Calculated properties

## monoclinic Pt2Se10Sn2Ti (C2/m, monoclinic), sheet, 2 layers
optPBE-vdW results
ionization potential: 5.72 eV

## (101)-oriented scheelite-type O4VY surface, 13.7 Å film
r2SCAN+rVV10 results
ionization potential: 6.15 eV

## MgNaO2Rb, (001) film, about 9 Å thick (on the ordered crystal's own axes), with Tl for the outermost Rb
HSEsol+SOC results
ionization potential: 4.89 eV

## (100)-oriented tetragonal LiO6RuSr2 surface (I4/m, tetragonal), 5.4 Å film
PBEsol results
ionization potential: 5.54 eV

## (11-20)-oriented rhombohedral F6GeSr surface (R-3m, rhombohedral), 10.7 Å film
PBEsol results
ionization potential: 9.36 eV

## TlO3Cl (R3m), (11-20) surface, 8.9 Å film
PBEsol results
ionization potential: 6.65 eV

## CsIBr2 (R-3m), (11-20) surface, 12.8 Å film
r2SCAN results
ionization potential: 6.13 eV

## (010)-oriented monoclinic Ag2HgSe3SiTe surface (Cm, monoclinic), 16.7 Å film
HSE06 results
ionization potential: 6.10 eV

## STeW, neutral Te on the W site (12-fold site) in a sheet, 36-atom cell
HISS+SOC results
ionization potential: 5.04 eV

## (110)-oriented cubic BiRb3 surface (Fm-3m, cubic), 12.6 Å film
MS-PBEl results
ionization potential: 2.26 eV

## (010)-oriented monoclinic ordered Mg0.25Cd0.75S0.25Se0.75 surface (Cm, monoclinic), 10.6 Å film
PBEsol results
ionization potential: 5.93 eV

## (100)-oriented tetragonal BrLaO surface (P4/nmm, tetragonal), 12.3 Å film
HSEsol results
ionization potential: 6.39 eV

## monoclinic Ga4In2SeTe5 (Cm, monoclinic), sheet, 1 layer
r2SCAN+D3(BJ)+SOC results
remark: doubtful
ionization potential: 5.21 eV

## In2Ga4Te3S3, sheet
PBEsol+D3 results
remark: doubtful
ionization potential: 5.59 eV

## Ge3Si (Pmm2), (010) surface, 19.5 Å film, hydrogen-capped
HSE12s results
ionization potential: 4.47 eV

## (010)-oriented orthorhombic Li3NbO4 surface (Pmn21, orthorhombic), 11.2 Å film
HSE06 results
ionization potential: 7.42 eV

## (11-20)-oriented rhombohedral ordered ZnS0.5Te0.5 surface (R3m, rhombohedral), 8.1 Å film
SCAN results
ionization potential: 5.71 eV

## orthorhombic F2OV (Imm2, orthorhombic), sheet, 2 layers
r2SCAN+D3(BJ) results
ionization potential: 7.34 eV

## (100)-oriented tetragonal Ag2BeSnTe4 surface (I-42m, tetragonal), 15.1 Å film
HSE06 results
ionization potential: 5.23 eV

## SrMnF6 (R-3m), (11-20) surface, 7.1 Å film
HSE06 results
ionization potential: 10.86 eV

## (010)-oriented monoclinic BaCd2Cs2O4 surface (C2/m, monoclinic), 5.9 Å film
PBEsol results
ionization potential: 3.71 eV

## (100)-oriented tetragonal ordered CdS0.4Se0.6 surface (I-4m2, tetragonal), 8.5 Å film
HSE06 results
ionization potential: 6.31 eV

## (100)-oriented monoclinic Cd5HgTe6 surface (C2, monoclinic), 20.7 Å film
HSE06 results
ionization potential: 5.60 eV

## (100)-oriented orthorhombic Hf2N2Se surface (Immm, orthorhombic), 7.1 Å film
HLE16 results
ionization potential: 5.08 eV

## Sc2Te3 (C2/m), (010) surface, 18.2 Å film
r2SCAN results
ionization potential: 5.05 eV

## HfS6Sn2, Bi dopant on a Sn site in a sheet, 1 in 8
HSE06 results
ionization potential: 7.06 eV

## (010)-oriented orthorhombic Te surface (P212121, orthorhombic), 8.5 Å film
PBEsol results
ionization potential: 4.61 eV
experimental value: Te (P3121): ionisation energy 4.9 eV (photoemission threshold)

## (110)-oriented monoclinic Ag3KTe2 surface (C2/m, monoclinic), 13.0 Å film
PBEsol results
ionization potential: 4.15 eV

## (11-20)-oriented rhombohedral Al2As5BGa2 surface (R3m, rhombohedral), 3.9 Å film
HISS results
ionization potential: 6.08 eV

## RbZnInAs2 (C2/m), (100) surface, 6.7 Å film
HSE06 results
ionization potential: 3.86 eV

## (110)-oriented orthorhombic ClF3PdRb2 surface (Amm2, orthorhombic), 5.3 Å film
r2SCAN+SOC results
ionization potential: 4.96 eV

## (100)-oriented orthorhombic ordered CdS0.5Se0.5 surface (Pmmn, orthorhombic), 3.9 Å film
r2SCAN+D3(BJ)-ATM results
ionization potential: 5.52 eV